Task: estimate the r2SCAN+U result for Fe2 Mg1 O9 P2 in Pnma, #62.
Answer: mass density 3.57 g/cm³ and ΔE vs. competing phases 41 meV per atom

Task: estimate the r2SCAN result for AgAlO2 in P63/mmc.
Answer: mass density 6.29 g/cm³, ΔE vs. competing phases -59 meV per atom and cohesive energy 5.22 eV/atom

In experiments on PuNi2 (Fd-3m), the density is 13.1 g/cm³ (Cu2Mg type, X-ray).
Task: estimate the r2SCAN result for cubic Laves phase PuNi2 in Fd-3m, #227.
Answer: mass density 13.46 g/cm³, ΔE vs. competing phases -66 meV per atom, cohesive energy 4.49 eV/atom and density of states at the Fermi energy 0.51 per eV per atom

Q: What does r2SCAN give for Ge64 Pt1 in R-3m, #166?
A: The mass density is 5.43 g/cm³, the ΔE vs. competing phases is 40 meV per atom, the cohesive energy is 3.88 eV/atom and the density of states at the Fermi energy is 0.01 per eV per atom.

Q: What does r2SCAN+U give for Ni15 O48 Pd1 Sr16 in Cm, #8?
A: The mass density is 5.40 g/cm³ and the ΔE vs. competing phases is 2 meV per atom.

Task: estimate the r2SCAN+U result for Mn1 O11 P3 Sr2 in P2_1/c, #14.
Answer: mass density 3.85 g/cm³ and ΔE vs. competing phases -7 meV per atom

Task: estimate the r2SCAN result for Al1 Cd1 Sb1 Se1 in R3m, #160.
Answer: mass density 4.88 g/cm³, ΔE vs. competing phases -26 meV per atom and cohesive energy 2.98 eV/atom

Task: estimate the r2SCAN result for Ni1 Si3 in P2_1/m, #11.
Answer: mass density 4.24 g/cm³, ΔE vs. competing phases 127 meV per atom, cohesive energy 4.80 eV/atom and density of states at the Fermi energy 0.28 per eV per atom

When NaBiO3 (R-3) is measured, the density is 6.5 g/cm³ (given as relative density).
Task: estimate the r2SCAN result for ilmenite NaBiO3 in R-3, #148.
Answer: mass density 6.49 g/cm³, ΔE vs. competing phases -20 meV per atom and cohesive energy 3.65 eV/atom

Task: estimate the r2SCAN result for Ag2BeSiTe4 in I-4.
Answer: mass density 5.64 g/cm³, ΔE vs. competing phases -1 meV per atom and cohesive energy 3.11 eV/atom

Task: estimate the r2SCAN+U result for Ba2 O4 V1 in I4/mmm, #139.
Answer: mass density 6.09 g/cm³ and ΔE vs. competing phases 21 meV per atom

Task: estimate the r2SCAN+U result for Ge1 Ni1 O2 in P2_1, #4.
Answer: mass density 4.37 g/cm³ and ΔE vs. competing phases 290 meV per atom